Al4 Cu2 Ni1 Rh1 (#38) by r²SCAN => lattice parameter along the a axis 2.960 Å, lattice parameter b 5.869 Å, unit cell dimension c 11.70 Å
rock-salt CrN (Fm-3m), Al substituting for Cr, 12.5% Al by PBEsol (remark: not the ground state; doubtful) => lattice parameter along the a axis 4.077 Å, mean dopant–neighbour distance over the 6 closest atoms 2.007 Å, per-atom volume change ΔV/V$_0$ 2.000 %
Ga5 Ir6 Ni1, (001)-oriented film, parent-cubic {110} orientation, with a thickness of about 13 Å by PBEsol => lattice parameter along the a axis 4.233 Å, lattice parameter b 6.000 Å, mean NN distance 2.538 Å, out-of-plane distance between the outermost atoms 11.20 Å
Cu1 Ga1 O8 W2 (#15), Zn substituting for Ga, 1/4 substitution by r²SCAN => lattice parameter along the a axis 9.240 Å, lattice parameter b 11.41 Å, unit cell dimension c 4.907 Å, mean dopant–neighbour distance over the 6 closest atoms 2.073 Å, per-atom volume change ΔV/V$_0$ 0.521 %